{"compound": "β-Si3N4", "system": "Ti dopant on a Si site paired with a P dopant on a Si site, -2 charge state, S = 1/2, symmetry close to C1", "method": "DD-PBE0 on HSE06 geometries", "net spin on all the N atoms [electrons]": 0.09, "net spin on all the P atoms [electrons]": 0.01, "net spin on all the Si atoms [electrons]": 0.05, "net spin on all the Ti atoms [electrons]": 0.84}